r2SCAN+rVV10 run on BaCu2SnTe4 [Ama2] finished: net spin moment = 0.0 μ_B/atom